Computed values

| Formula | Case | Method | Remark | ¹⁷O QCC (C_Q) [MHz] |
|---|---|---|---|---|
| amorphous In-Ga-Zn oxide (In:Ga:Zn = 2:1:1) | O atom (bonded to 1 Ga and 3 Zn at 1.88 to 2.20 Å), defect-free, quenched sample 4 | LAK on r2SCAN geometries | such values missed their lab check; a learned potential made the glass | 3.18 |